Simulation summary

r2SCAN+rVV10 gives the (1 0 1) facet of In$_{2}$TeSe$_{4}$ (I4/m, no. 87) (outermost layer Se, subsurface In) a filled surface states above valence top of 0.13 eV and a tensile surface stress averaged over directions of -0.3 N/m.
r2SCAN+rVV10 with HSE06 band edges gives the Va$_{S}$ defect in Ba$_{2}$GeSb$_{4}$S$_{10}$ (P4$_{2}$/mbc, no. 135) (site 16i at 0.02 0.32 0.13, in the growth that favours it most) (remark: further charges may be stable) a formation energy with Fermi level in mid gap of 0.82 eV.